Computed values

| Crystal | Symmetry | System | Functional | Remark | Result |
|---|---|---|---|---|---|
| the gas-phase ion-pair formation e⁻ + ZrCp(NH2)2 → ZrCp(NH2)⁺ + NH2⁻ + e⁻ | - | - | CCSD(T)//ωB97X-D3(BJ) | not checked against measurements | thermochemical threshold energy at 0 K 9.47 eV |
| isolated Se atom on free-standing graphene containing a 21.8° tilt GB composed of five- and seven-membered rings | - | - | transition-state theory on r²SCAN+rVV10 | not checked against measurements; bonds of the sheet break open; the atom probably desorbs more easily than it passes; rough, by a factor of ten or more; no tunnelling | log10 of the rate of crossing the barrier through the sheet in s⁻¹ (from where it lands, 25 °C) -106.0; log10 of the prefactor for crossing the barrier through the sheet in s⁻¹ (from where it lands, 25 °C) 11.7; log10 of the rate of crossing the barrier through the sheet in s⁻¹ (from where it lands, 400 °C) -40.4; log10 of the prefactor for crossing the barrier through the sheet in s⁻¹ (from where it lands, 400 °C) 11.8 |
| a-Ga-Zn-O (cation ratio Ga:Zn = 1:5) | - | Ga atom (bonded to 4 O; 3.57 Å from the defect) at an O vacancy (charge 0; the missing O was bonded to 4 Zn; nearest metals Zn at 1.5 Å, Zn at 1.7 Å, Zn at 2.4 Å, Zn at 2.9 Å and Zn at 3.0 Å) | r2SCAN meta-GGA | not checked against measurements; a learned potential made the glass; includes a lasting rearrangement of the glass; with the core hole its sign may differ | initial-state Ga 1s binding-energy shift (relative to its element's mean in the defect-free film) 0.28 eV; initial-state Ga 1s binding-energy shift (relative to the same atom without the defect) 0.18 eV |
| bare (111)-oriented silver surface | - | ordered monolayer of the phosphonic acid C6H2F5O3P (R-PO(OH)2 → RPO3H* + ½ H2, R = pentafluorophenyl) | rev-vdW-DF2 | this kind of calculation missed its lab check | packing density with the lowest energy per molecule (out of 2.78, 3.47 and 3.97) 3.97 molecules/nm² |
| α-GaN | - | La(Ga), q = +1, spin 1/2, defects at 1×10²⁶ m⁻³, phonon-electron scattering omitted, mean over crystal directions | PBEsol (partly with r²SCAN force constants) + T-matrix and Boltzmann transport | the same calculation in r2SCAN missed its lab check on dopants that give free carriers; the defect's scattering is probably a little low; leaves out scattering by the defect's spin or reorientation; rough, as its electronic state depends on the k-points; sensitive to a small gap between the defect's levels | lattice thermal conductivity at 200 K 90.8 W/(m K); lattice thermal conductivity at 400 K 60.5 W/(m K); lattice thermal conductivity at 600 K 46.5 W/(m K) |
| the reaction Ru(cymene)(tmm)* → Ru(cyclo[C(CH(CH3)2)CHCHC(CH2)CHCH])(tmm)* + H* on Ru(0001) precovered with 7.5 O per nm² | - | 1.59 nm² cell, cymene: p-cymene, tmm: trimethylenemethane | harmonic transition-state theory on rev-vdW-DF2 | this method missed its lab check on clean surfaces' barriers; the barrier may be too high, as the path starts above the reactants' lowest state; may be too fast, as any rise to the separated fragments isn't counted | log10 of the forward rate constant in s⁻¹ (200 °C) 5.6; log10 of the forward rate constant in s⁻¹ (300 °C) 6.7; log10 of the forward rate constant in s⁻¹ (400 °C) 7.5 |
| Ge4SeS3 | P-1 | Au(Ge), ordered alloy, host site 2i (neighbors: 2 × S, 1 × Se, ⟨d⟩ = 2.48 Å) | HSE06 hybrid DFT | - | distance from the Au atom to its nearest neighbour, S (charge +1) 2.36 Å; displacement of the Au atom from the lattice site (charge +1) 0.88 Å; distance from the Au atom to its nearest neighbour, S (charge 0) 2.32 Å; displacement of the Au atom from the lattice site (charge 0) 0.92 Å; distance from the Au atom to its nearest neighbour, S (charge -1) 2.30 Å; displacement of the Au atom from the lattice site (charge -1) 1.06 Å |
| sinoite (Si2N2O) | - | Al(Si)–V(N), most stable geometry for each charge state | r2SCAN meta-GGA | not checked against measurements | lowest principal value of the elastic dipole (positive if it expands the crystal) (charge 0) -6.1 eV; middle principal value of the elastic dipole (positive if it expands the crystal) (charge 0) -0.1 eV; highest principal value of the elastic dipole (positive if it expands the crystal) (charge 0) 5.4 eV |
| diamond-cubic Ge | - | Al(Ge)–Sb(Ge), at the experimental lattice parameters, charge state 0, C_3v symmetry | r2SCAN meta-GGA | - | mean distance from Al to 3 Ge neighbours (for the defect's Al, 64-site cell, one k-point) 2.421 Å; net spin moment 0 μB |
| an interstitial O2 molecule in amorphous In-Ga-Zn oxide (In:Ga:Zn = 3:1:1) | - | Fermi level at the conduction band minimum, against O2 gas | HSE06 hybrid DFT | a learned potential made the glass; not checked against measurements, and a related check on crystals missed; without dispersion | standard deviation over sites beside voids of the formation energy (charge -2) 0.36 eV |
| zinc blende SiC | - | O(C)–H(i), 3C polytype, charge +1, C2v symmetry, atom: the defect's H, with 2 Si and 1 O as neighbours | r2SCAN meta-GGA | - | single-atom (Einstein) wavenumber (stiffest axis, with all other atoms held) 1823 cm-1; single-atom (Einstein) wavenumber (middle axis, with all other atoms held) 1186 cm-1; single-atom (Einstein) wavenumber (softest axis, with all other atoms held) 953 cm-1 |
| a-In–Ga–Zn–O with cation ratio In:Ga:Zn = 1:1:2 | - | Zn atom (bonded to 5 O; 2.68 Å from the defect) at an O vacancy (charge +2; the missing O was bonded to 4 Zn; nearest metals Zn at 1.9 Å, Zn at 2.2 Å, Zn at 2.4 Å, Zn at 2.7 Å and Zn at 2.9 Å) | LAK on r²SCAN geometries | such values missed their lab check; a learned potential made the glass | quadrupole coupling C_Q of ⁶⁷Zn 15.0 MHz |
| Ir(Me-amd)(CO)2* -> Ir(CH3NC(CH3)NCH2)(CO)2* + H* on Ir(111) with 7.4×10¹⁴ Si cm⁻² preadsorbed | - | 1.61 nm² cell, Me-amd: N,N'-dimethylacetamidinate | harmonic transition-state theory on rev-vdW-DF2 | this method missed its lab check on clean surfaces' barriers; the surface itself rearranges; may be too fast, as any rise to the separated fragments isn't counted | log10 of the forward rate constant in s⁻¹ (200 °C) 2.4; log10 of the forward rate constant in s⁻¹ (300 °C) 4.3; log10 of the forward rate constant in s⁻¹ (400 °C) 5.6; log10 of the reaction probability per collision from the gas (300 °C) 0.0 |
| bare θ-TaN(0001), ending in Ta | - | C atom (in C4H12NSi; bonded to 3 H and Si) of reacted SiMe2(NMe2)2 (split into C4H12NSi (on Ta) and C2H6N (on Ta)), coverage 1.12 × 10¹⁴ cm⁻² | r²SCAN+rVV10 | the surface is metastable, as it has a lower form; other products may be lower | shortest bond length C-H 1.09 Å; longest bond length C-H 1.10 Å; bond length C-Si 1.91 Å; height above the adsorbate-free surface's top heavy atom 4.0 Å |
| rhombohedral LaAlO3 | R-3c | interstitial Si, in the lowest form on its migration path | GGA-PBEsol | rough, as the host's stress is far from linear; depends on the cell's size; a rival form or path lies close; not checked against measurements | lowest principal value of the elastic dipole (positive if it expands the crystal) (charge 0) 19.1 eV; middle principal value of the elastic dipole (positive if it expands the crystal) (charge 0) 26.3 eV; highest principal value of the elastic dipole (positive if it expands the crystal) (charge 0) 33.9 eV |
| bare C54-TiSi2(001) | - | F atom (bonded to C, and to Ti of the surface) of intact adsorbed CF3, coverage 0.64 per nm² | PBEsol ΔSCF on r²SCAN+rVV10 geometries | not checked against measurements; the thin slab distorts; the surface is metastable, as it has a lower form | core-level F 1s binding-energy shift (relative to F bonded to H in gaseous HF, after adding the adsorbate-free surface's work function) -3.25 eV |